DFT results

* Cs<sub>2</sub>NaLuI<sub>6</sub> (Fm-3m): r2SCAN meta-GGA ΔE<sub>f</sub> -1.81 eV per atom
* HgCd<sub>3</sub>Se<sub>2</sub>Te<sub>2</sub> (Amm2): r2SCAN meta-GGA ΔE<sub>f</sub> -0.54 eV per atom